compound, system, functional, remark, result
reaction CH3OH* → CH3* + OH* on Ir(111) precovered with 1.9 hfac per nm², "1.61 nm² cell, hfac: hexafluoroacetylacetonate", RPBE//rev-vdW-DF2, -, "E_a,app (from the gas-phase reactant) 2.58 eV"
O loss from adsorbed HCOOH to give CHOH* and O* on Rh(111) after preadsorption of 1.9 C5H5 per nm², simulation cell of 1.57 nm² in the surface plane, r2SCAN+rVV10//rev-vdW-DF2, the same calculation in rev-vdW-DF2 missed its lab check on clean surfaces' barriers; any barrier to entering the layer is left out; the slab's lower magnetic state isn't used, "E_a,app (from the gas-phase reactant) 0.06 eV"
MoO₂Cl₂* dissociation to MoOCl₂* + O* on Al/Mo(321) with 5.4 Al atoms/nm², simulation cell of 1.11 nm² in the surface plane, rev-vdW-DF2, this method missed its lab check on clean surfaces' barriers, "E_a,app (from the gas-phase reactant) -4.84 eV; ΔE_TS relative to the clean surface (gas-phase reference for both) 1.05 eV"
reaction Cu(hfac)(vtms)* → Cu(hfac)* + vtms* on Al-terminated θ-CuAl2(001) precovered with 13.7 H per nm², "1.83 nm² cell, hfac: hexafluoroacetylacetonate, vtms: vinyltrimethylsilane, SiC5H12", RPBE//rev-vdW-DF2, "the barrier may be far too high, as the path may not begin at the reactant's lowest pose; the saddle has no imaginary mode on a rigid slab; the surface itself rearranges; the layer rearranges into a higher form than its reference, and a lower one may exist; may include a further rebuilding of the surface; further bonds break past the saddle", "E_a,app (from the gas-phase reactant) 1.83 eV"